First-principles data

Compound; Symmetry; Case; Method; Remark; ΔEf [eV]
BaPt2As2; I4/mmm, #139; neutral As antisite on the Pt site (4-fold site), 30-atom cell, chemical potentials of the pure elements; DFT (PBEsol); -; 0.41
W3ReS2Se6; Pm; neutral W vacancy (site 1 of 3), 24-atom cell, from the pure elements; rVV10; -; 4.09
TiSnS3Se; P3m1, #156; neutral vacant Ti site (next to 3 S and 3 Se), 36-atom cell, chemical potentials of the pure elements; SevenNet-l3i5+D3(BJ) (machine-learned potential); doubtful; 4.96
CaInGaF6; P312, #149; neutral interstitial Li atom, 27-atom cell, chemical potentials of the pure elements; DFT (PBEsol); -; -1.00
La6GeAs3S2; P-1, #2; neutral native S interstitial, 36-atom cell, chemical potentials of the pure elements; PET-OMat-S (machine-learned potential); -; -0.49
Ti6ZnBi; Pm-3, #200; neutral Bi antisite on the Zn site, 32-atom cell, chemical potentials of the pure elements; r2SCAN+SOC; -; -0.07
Ti10Ga3As3; P-62m; neutral Ti vacancy (next to 3 As, 3 Ga and 2 Ti), 48-atom cell, from the pure elements; HSE06 hybrid DFT; doubtful: it includes the strain energy of another functional's geometry; 2.49
ordered Hf2In0.5Ga0.5; P4/mcc, #124; neutral In antisite on the Ga site, 24-atom cell, chemical potentials of the pure elements; optB88-vdW; doubtful: it includes the strain energy of another functional's geometry; 1.33
Sc4CoSb; C2/c, #15; neutral Sc antisite on the Sb site, 24-atom cell, chemical potentials of the pure elements; vdW-DF2; doubtful: it includes the strain energy of another functional's geometry; 2.41
K2CrOF5; C2/c, #15; neutral interstitial He atom, 36-atom cell, chemical potentials of the pure elements; HSE06 hybrid DFT; doubtful: it includes the strain energy of another functional's geometry; 0.38
Ba2YbBiO6; R-3, #148; neutral vacant O site, 30-atom cell, chemical potentials of the pure elements; DFT (PBEsol); -; 2.17
KCu2TaSe4; Pm, #6; neutral Ta antisite on the Cu site (site 2 of 2), 32-atom cell, chemical potentials of the pure elements; r2SCAN meta-GGA; -; 1.41